Pt2TiS2Se4 in P3m1, biaxial ε_∥ = -0.5%, (0001) plane; r2SCAN+D3(BJ); cell parameter a 3.601 angstrom; unit cell dimension c 16.55 angstrom; D_calc 7.307 g/cm³; mean nearest-neighbour (NN) spacing 2.469 angstrom; shortest Ti nearest-neighbour distance 2.442 angstrom; largest Ti–ligand distance in the first coordination shell 2.586 angstrom
PbGe4 in R3m; OFR2; calculated band gap 0.00 eV
K2RbCsI4 in P2/m; HSE06; V/N 50.5 Å3/atom
TiCu2Te3 in Imm2; HSE06; formation energy per atom -0.38 eV/atom